| crystal | system | functional | remark | total energy relative to the ferroelectric orthorhombic (Pca2_1) film [meV per formula unit] |
|---|---|---|---|---|
| Sc:HfO2 in the antipolar Pbca phase, 6.25 cation% Sc, with compensating V_O on 1.56% of O sites | +1% biaxial strain relative to the polar phase's (001) plane, lowest-energy orientation for this phase, one Hf30Sc2O63 SQS cell | DFT (LDA) | not checked against measurements | -19.7 |
| Ga:ZrO2 in the antipolar Pbca phase, 12.5 cation% Ga, with compensating V_O on 3.12% of O sites | 0% biaxial strain relative to the polar phase's (001) plane, lowest-energy orientation for this phase, one Zr28Ga4O62 SQS cell | DFT-PBEsol | not checked against measurements; the polar phase is strongly distorted | 30.6 |
| Hf0.5Zr0.5O2 with the antipolar Pbca structure | -2% biaxial strain relative to the polar phase's (101) plane, lowest-energy orientation for this phase, one Hf16Zr16O64 SQS cell | DFT (LDA) | not checked against measurements | -25.0 |
| Y-Ta co-doped m-Hf0.5Zr0.5O2 (P21/c), 6.25 cat% Y and 6.25 cat% Ta | +2% biaxial strain relative to the polar phase's (001) plane, lowest-energy orientation for this phase, one Hf14Zr14Y2Ta2O64 SQS cell | HSE06 on r2SCAN+rVV10 geometries | not checked against measurements | -90.6 |
| zinc-doped ZrO2, monoclinic P21/c polymorph, 3.12% cation-site substitution, 1.56% of O sites vacant as compensation | 0% biaxial strain relative to the polar phase's (001) plane, lowest-energy orientation for this phase, one Zr31ZnO63 SQS cell | DFT (LDA) | not checked against measurements | -34.3 |
| tetragonal P42/nmc ZrO2 with In substituting 6.25% of the cation sites and charge-compensating vacancies on 1.56% of the O sites | +2% biaxial strain relative to the polar phase's (111) plane, lowest-energy orientation for this phase, one Zr30In2O63 SQS cell | DFT (LDA) | the same calculation in r2SCAN+rVV10 missed its lab check; the tetragonal cell is distorted, and is tetragonal only on average | -6.0 |
| tetragonal P42/nmc HfO2 with Lu substituting 6.25% of the cation sites and charge-compensating vacancies on 1.56% of the O sites | -2% biaxial strain relative to the polar phase's (111) plane, lowest-energy orientation for this phase, one Hf30Lu2O63 SQS cell | DFT (LDA) | the same calculation in r2SCAN+rVV10 missed its lab check; the tetragonal cell is distorted, and is tetragonal only on average | 14.4 |
| Pca2₁ HfO2 with 12.5% La on cation sites, compensated by vacancies on 3.12% of O sites | 0% biaxial strain relative to the polar phase's (001) plane, lowest-energy orientation for this phase, one Hf28La4O62 SQS cell | r2SCAN+rVV10 | not checked against measurements | 0.0 |
| t-phase Hf0.5Zr0.5O2 (space group P42/nmc) with 12.5 cation% Ce | +2% biaxial strain relative to the polar phase's (111) plane, lowest-energy orientation for this phase, one Hf14Zr14Ce4O64 SQS cell | r2SCAN+rVV10 | this method missed its lab check; the tetragonal cell is distorted, and is tetragonal only on average | 9.1 |
| antipolar orthorhombic (Pbca) ZrO2 with La on 12.5% of the cation sites and compensating vacancies on 3.12% of the O sites | clamped to the polar phase's (001) plane at 0% biaxial strain, in its own lowest orientation, one quasi-random Zr28La4O62 cell | DFT (r2SCAN) | not checked against measurements; the polar phase is strongly distorted | 3.9 |
| polar orthorhombic (Pca21) Hf0.5Zr0.5O2 with N on 3.12% of the anion sites and compensating vacancies on 1.56% of the O sites | clamped to the polar phase's (111) plane at 0% biaxial strain, in its own lowest orientation, one quasi-random Hf16Zr16O61N2 cell | DFT-PBEsol | not checked against measurements | 0.0 |
| monoclinic (P21/c) Hf0.5Zr0.5O2 with Y on 12.5% of the cation sites and compensating vacancies on 3.12% of the O sites | clamped to the polar phase's (111) plane at +2% biaxial strain, in its own lowest orientation, one quasi-random Hf14Zr14Y4O62 cell | r2SCAN+rVV10 | not checked against measurements; the polar phase is strongly distorted | 14.5 |